Computed values

compound & space group & case & theory & remark & result \\
\hline
SnRbSb & P6$_{3}$mc, No. 186 & - & HSE06 & - & net moment 0.0 μB per atom \\
Gd$_{2}$Si$_{2}$O$_{7}$ & P2$_{1}$/c, No. 14 & - & r2SCAN & without LO-TO splitting & top optical phonon 1030 cm⁻¹ \\
DyZrB4 & P6/mmm & - & r2SCAN & - & resistivity at 300 K 9 μΩ cm \\
CuTlCs$_{2}$SiTe$_{4}$ & P2$_{1}$2$_{1}$2$_{1}$, No. 19 & temperature: 300 & Boltzmann equation in r²SCAN & - & mean width of the phonons, as a share of their frequency, at 300 K by the Boltzmann equation in r2SCAN 15.91 % \\
PtGaS & P21/c & (101) surface & r2SCAN & - & work function 5.5 eV \\
PtSb$_{2}$Te$_{5}$ & R$\bar{3}$m, No. 166 & - & r²SCAN+rVV10 & - & energy of formation -0.2 eV per atom \\
Be$_{2}$SiO$_{4}$ & P$\bar{4}$2m, No. 111 & temperature: 300 & Boltzmann equation in r²SCAN & - & mean lattice thermal conductivity at 300 K by the Boltzmann equation in r2SCAN 92.74 W/(m K); lattice thermal conductivity in r2SCAN at 300 K in the worst direction 76.0 W/(m K); ratio of the best direction's lattice thermal conductivity to the worst's at 300 K by the Boltzmann equation in r2SCAN 1.66; mean width of the phonons, as a share of their frequency, at 300 K by the Boltzmann equation in r2SCAN 0.34 %; share of the lattice thermal conductivity that is tunnelling between modes at 300 K by the Boltzmann equation in r2SCAN 0.37 % \\
Zr$_{5}$N$_{4}$ & Cmmm, No. 65 & - & r2SCAN & - & bulk modulus 226 GPa \\
Bi$_{2}$Sr$_{4}$Te & I$\bar{4}$2d, No. 122 & carriers: both & HSE06 & - & electron mass in HSE06, in the lightest direction 0.10 mₑ; electron mass in HSE06, in the heaviest direction 0.15 mₑ; density-of-states mass of the electrons in HSE06 0.12 mₑ; assured density-of-states mass of the electrons in HSE06 0.12 mₑ; complexity factor of the electrons in HSE06 0.9; assured complexity factor of the electrons in HSE06 0.9 \\
Ca2AgO3 & P-1 & - & r²SCAN, of the electrons alone, at long wavelengths & - & refractive index 3.319; birefringence 2.925 \\
Au$_{5}$Na$_{3}$S$_{4}$ & Ccce, No. 68 & (100)-oriented surface & r2SCAN & may be polar & surface energy 0.6 J/m² \\
PbBi6O12 & P1 & - & HSE06 & - & calculated band gap 1.8 eV \\